We ran PBEsol+U on a vanadium substitutional on Ge in α-PbO2-type germanium(IV) oxide [No. 60] (1 out of 8) and found that its net spin moment of the cell is 1 μB and its largest spin moment on one atom is 1.002 μB.
When Sb substituting for Te (7-fold site) in KNaPtTe2 [Cmc21] (1 in 12) is calculated with PBEsol, the net spin moment of the cell is 0.991 μB and the largest spin moment on one atom is 0.203 μB.
When Ta substituting for Pt in PtN2 [Pa-3] (1 in 8) is calculated with LDA (remark: doubtful), the net spin moment of the cell is 0.375 μB and the largest spin moment on one atom is 0.189 μB.
When Re substituting for Ga in delafossite CuGaO2 [R-3m] (7.69% Re) is calculated with PBEsol (remark: doubtful: the moment doesn't fit the electron count, so bands are partly filled on this k-mesh), the net spin moment of the cell is 2.518 μB and the largest spin moment on one atom is 1.397 μB.
We ran PBEsol on a neutral Li-on-Si antisite in Li2BaSiTe4 [No. 121] (32-atom supercell) (remark: doubtful: the moment doesn't fit the electron count, so bands are partly filled on this k-mesh) and found that its net spin moment of the cell is 1.402 μB and its largest spin moment on one atom is 0.117 μB.
We ran rMGGAC on As substituting for Se (next to 3 Pt) in HfPtS2Se2 [P3m1] (1 in 8) (remark: doubtful: the moment doesn't fit the electron count, so bands are partly filled on this k-mesh) and found that its net spin moment of the cell is 0.891 μB and its largest spin moment on one atom is 0.178 μB.
When a neutral Pb-on-S antisite (next to 3 Bi and 3 Pb) in Pb2Bi2S3Po2 [P-3m1] (36-atom cell) is calculated with HSE06, the net spin moment of the cell is 2 μB and the largest spin moment on one atom is 0.283 μB.
When a Co substitutional on Ti in cubic strontium titanium trioxide [No. 221] (1 out of 8) is calculated with r2SCAN (remark: doubtful), the net spin moment of the cell is 5 μB and the largest spin moment on one atom is 3.273 μB.
We ran r2SCAN on K substituting for Ba in BaMnCO3F2 [P63/m] (1 in 6) and found that its net spin moment of the cell is 29 μB and its largest spin moment on one atom is 4.124 μB.
When a Pb substitutional on Ga (next to 4 P) in Ga3Al4P6As [No. 160] (1 out of 9) is calculated with LDA (remark: doubtful), the net spin moment of the cell is 0.002 μB and the largest spin moment on one atom is 0.000 μB.
When a P substitutional on Se (next to 4 Cd) in BeCd4Se5 [No. 82] (1 out of 15) is calculated with r²SCAN+D3(BJ)-ATM (remark: doubtful: the moment doesn't fit the electron count, so bands are partly filled on this k-mesh), the net spin moment of the cell is 0.778 μB and the largest spin moment on one atom is 0.186 μB.
We ran HSE06 on a neutral As-site vacancy in InGa2AlAs4 [No. 121] (32-atom supercell) (remark: doubtful) and found that its net spin moment of the cell is 0.000 μB and its largest spin moment on one atom is 0.000 μB.
We ran LDA+U on a Co substitutional on Li in lithium niobite [No. 194] (1 out of 8) and found that its net spin moment of the cell is 2 μB and its largest spin moment on one atom is 1.926 μB.
We ran PBEsol on a Re substitutional on Mn in K2MnCl4Br2 [No. 139] (1 out of 4) and found that its net spin moment of the cell is 12 μB and its largest spin moment on one atom is 2.830 μB.
When a neutral As-site vacancy in rubidium metaarsenite [No. 57] (32-atom supercell) is calculated with TASK, the net spin moment of the cell is 0.999 μB and the largest spin moment on one atom is 0.475 μB.
We ran r2SCAN on a neutral In-site vacancy (site 2 of 4) in CuIn5Se8 [No. 5] (28-atom supercell) (remark: doubtful: the moment doesn't fit the electron count, so bands are partly filled on this k-mesh) and found that its net spin moment of the cell is 1.167 μB and its largest spin moment on one atom is 0.166 μB.